Calculations on Mg4Se3S (P-43m) with r²SCAN+rVV10 yield a crystal density of 3.03 g/cc, a ΔE vs. competing phases of 37 meV atom⁻¹ and a cohesive energy of the solid of 3.80 eV/atom. With r2SCAN, we obtain for the gallium titanium oxide GaTi32O16 (R3m) a crystal density of 5.13 g/cc, a ΔE vs. competing phases of 45 meV atom⁻¹, a cohesive energy of the solid of 5.97 eV/atom and a N(EF) of 0.33 per eV per atom.